Calculated properties

Ca on Hf's site next to interstitial F in monoclinic HfO2 (P21/c) (charge -3) was studied in r2SCAN (remark: such values missed their lab check, which had only other elements), where its Hf 4f binding energy shift relative to defect-free bulk in the initial-state approximation (single atom 2.8 Å from the defect centre) equals -0.65 eV and its Hf 4f binding energy shift relative to defect-free bulk in the initial-state approximation (single atom 3.2 Å from the defect centre) equals -0.41 eV.